formula	symmetry	system	theory	remark	result
HgBr₂	P3̄m1	-	r2SCAN+rVV10	-	exfoliation energy 13.1 meV/Å²; exfoliation energy 61 meV/atom; layer ionisation energy 7.24 eV; layer electron affinity 4.68 eV
PdCa₂O₄	Pbam	oxygen self-interstitial	HSE06	further charges may be stable	transition level above valence band (0/-1) 2.16 eV; transition level below conduction band (0/-1) 0.28 eV
BiSb₃Te₆	Cm	lead replacing bismuth	r2SCAN+rVV10 with HSE06 band edges	-	transition level above valence band (0/-1) 0.00 eV; transition level below conduction band (0/-1) 0.52 eV
chalcopyrite BeSiN₂(102) slab	-	outermost layer BeSiN₂, subsurface BeSiN₂, from the bulk band edges	r²SCAN	-	electron affinity 2.9 eV
ReCu₂Cl₆	R3̄	-	r2SCAN+rVV10	-	exfoliation energy 18.4 meV/Å²; exfoliation energy 68 meV/atom; layer ionisation energy 5.95 eV
CdSe	P6₃mc	vacant selenium site, Wyckoff position 2b at (1/3, 2/3, 0.44)	r2SCAN+rVV10 with HSE06 band edges	further charges may be stable	transition level above valence band (+2/0) 0.85 eV; transition level below conduction band (+2/0) 0.71 eV
NbRh₃Ba₄O₁₂	R3̄m	Co at infinite dilution	r²SCAN	it replaces Rh	heat of solution at saturation -0.21 eV; change of volume -2.3 Å³ per solute atom; solute moment 0.8 μB
Ag2Mo2O7	P-1	Ag vacancy, site 2i at 0.21 0.21 0.23	r2SCAN with HSE06 band edges	further charges may be stable	zero phonon line (electron capture at charge 0) 2.53 eV; relaxation energy (electron capture at charge 0) 0.63 eV; mean phonon energy (electron capture at charge 0) 57 meV; classical barrier to nonradiative capture (electron capture at charge 0) 1.43 eV; emission peak if radiative (electron capture at charge 0) 1.90 eV; emission width at 300 K (electron capture at charge 0) 0.50 eV
ZnCa₂N₂(101) slab	I4/mmm	outermost layer Ca, subsurface N, from the bulk band edges	r²SCAN	-	ionization potential 2.1 eV
Sn₃Se₄(011̄11) slab	R3̄m	outermost layer Se, subsurface Sn	r2SCAN+rVV10	-	surface energy 0.3 J/m2
SrO3	Aea2	F on O's site, site 8b at 0.12 0.14 0.62, in equilibrium with the phases into which the crystal would decompose	r2SCAN with HSE06 band edges	further charges may be stable; Its formation energy is below zero at every Fermi level, so either the crystal takes up this defect in bulk, or a competing phase that would limit it isn't listed	formation energy with Fermi level in mid gap -0.90 eV
SnBeAg₂Se₄	I4̄	nitrogen replacing selenium	r2SCAN+rVV10 with HSE06 band edges	-	transition level above valence band (0/-1) 0.06 eV; transition level below conduction band (0/-1) 1.37 eV